Mn2NCl (P-4m2) by MACE-MPA-0 (machine-learned potential) => VRH shear modulus G 20.80 GPa, modulus of elasticity (Hill average) 56.73 GPa, elastic stiffness c11 120.6 GPa, elastic stiffness c12 37.16 GPa, elastic stiffness c13 34.95 GPa, elastic stiffness c33 177.2 GPa
La4Y2O9 (No. 146), biaxial ε∥ = +1%, (0001) plane by DFT-r2SCAN (remark: doubtful) => harmonic average of the effective mass of holes over crystal directions 1.387 m_0
Ga2TeSe (No. 156), biaxial ε∥ = +0.8%, (0001) plane by PBE+D3(BJ) => wavenumber of the lowest-lying optical phonon at the Brillouin zone centre (negative if imaginary) 21.28 1/cm
MgZn7O8 (No. 156) by DFT-PBEsol => a 3.244 angstrom, lattice parameter c 20.82 angstrom, crystallographic density Dx 5.338 g/cm³, average nearest-neighbour interatomic distance 1.973 angstrom, shortest bond length from Mg to its first coordination sphere 1.961 angstrom, longest Mg bond length in the first coordination shell 1.982 angstrom